DFT results

We ran DFT-r2SCAN on CaMg6Cu6 (Immm) and found that its bulk modulus is 69 GPa.
We ran DFT-r2SCAN on NaBa4Sb3O12 (Im-3m) and found that its bulk modulus is 120 GPa.